Computed values

Calculations on RhSnSbO₆ (P4₂nm, tetragonal) with r2SCAN yield a mean LO phonon frequency ωLO of 67 meV. With r2SCAN+rVV10 and r2SCAN, we obtain for GaSiSe (R-3m) a mean LO phonon frequency ωLO of 29 meV. Calculations on ordered Cd₀.₁₂₅Zn₀.₈₇₅Se (F4̄3m, cubic) with r2SCAN yield a mean LO phonon frequency ωLO of 30 meV. Calculations on rhodium(III) oxide(II) with r2SCAN yield a mean LO phonon frequency ωLO of 51 meV. With r2SCAN, we obtain for Zn3BeS4 (R3m) a mean LO phonon frequency ωLO of 48 meV. Calculations on ordered Ga₀.₂₅Al₀.₇₅N (P4̄3m, cubic) with r2SCAN yield a mean LO phonon frequency ωLO of 106 meV. Calculations on HgBeSe₂ (I4̄2d, tetragonal) with r2SCAN yield a mean LO phonon frequency ωLO of 19 meV. With r2SCAN+rVV10 and r2SCAN, we obtain for ordered Cd₀.₈₇₅Zn₀.₁₂₅Te (F4̄3m, cubic) a mean LO phonon frequency ωLO of 21 meV. Calculations on NdCuOTe (P4/nmm, tetragonal) with r2SCAN yield a mean LO phonon frequency ωLO of 33 meV. Calculations on irarsite (IrAsS) (P2₁3, cubic) with r2SCAN yield a mean LO phonon frequency ωLO of 34 meV. With r2SCAN, we obtain for YNbRh₂Bi₂ (Pmn2₁, orthorhombic) a mean LO phonon frequency ωLO of 25 meV. Calculations on post-perovskite CaPtO₃ with r2SCAN yield a mean LO phonon frequency ωLO of 58 meV. Calculations on Nd₃Si₂S₈Br (C2/c, monoclinic) with r2SCAN yield a mean LO phonon frequency ωLO of 26 meV. With r2SCAN+rVV10 and r2SCAN, we obtain for thallium selenoiodide (P4/mnc, tetragonal) a mean LO phonon frequency ωLO of 13 meV. With r2SCAN, we obtain for vanadium pentoxide (Cc, monoclinic) a mean LO phonon frequency ωLO of 85 meV. Calculations on CaBiO₂Cl (P2₁/m, monoclinic) with r2SCAN yield a mean LO phonon frequency ωLO of 43 meV. With r2SCAN+rVV10 and r2SCAN, we obtain for CaSb₂Te₄ (R3̄m, rhombohedral) a mean LO phonon frequency ωLO of 17 meV. With r2SCAN, we obtain for antifluorite lithium selenide a mean LO phonon frequency ωLO of 48 meV. Calculations on PdGeO₄ (C2/m, monoclinic) with r2SCAN+rVV10 and r2SCAN yield a mean LO phonon frequency ωLO of 70 meV. Calculations on RbNdSe₂ (R3̄m, rhombohedral) with r2SCAN+rVV10 and r2SCAN yield a mean LO phonon frequency ωLO of 23 meV. With r2SCAN+rVV10 and r2SCAN, we obtain for AgTeS (P1, triclinic) a mean LO phonon frequency ωLO of 18 meV. With r2SCAN, we obtain for olivine-type magnesium thioaluminate a mean LO phonon frequency ωLO of 53 meV. Calculations on SrMgTe₂ (R3̄m, rhombohedral) with r2SCAN+rVV10 and r2SCAN yield a mean LO phonon frequency ωLO of 27 meV. With r2SCAN+rVV10 and r2SCAN, we obtain for BaZnOTe (P6₃mc, hexagonal) a mean LO phonon frequency ωLO of 32 meV. With r2SCAN+rVV10 and r2SCAN, we obtain for ordered W₀.₇₅Mo₀.₂₅Te₀.₅Se₁.₅ (P6̄m2, hexagonal) a mean LO phonon frequency ωLO of 31 meV. Calculations on BaNb₄O₁₁ (P6₃22, hexagonal) with r2SCAN yield a mean LO phonon frequency ωLO of 79 meV. Calculations on calcium gallium germanium garnet (Ia3̄d, cubic) with r2SCAN yield a mean LO phonon frequency ωLO of 72 meV. Calculations on Ba₄Hf₃S₁₀ (I4/mmm, tetragonal) with r2SCAN+rVV10 and r2SCAN yield a mean LO phonon frequency ωLO of 34 meV. With r2SCAN, we obtain for La2YSbO7 (Imma) a mean LO phonon frequency ωLO of 60 meV. Calculations on NaNd₃GeS₇ (P6₃, hexagonal) with r2SCAN yield a mean LO phonon frequency ωLO of 32 meV. With r2SCAN+rVV10 and r2SCAN, we obtain for gallium telluride (R3m, rhombohedral) a mean LO phonon frequency ωLO of 25 meV. With r2SCAN+rVV10 and r2SCAN, we obtain for Ba₂BiInS₅ (Cmc2₁, orthorhombic) a mean LO phonon frequency ωLO of 26 meV.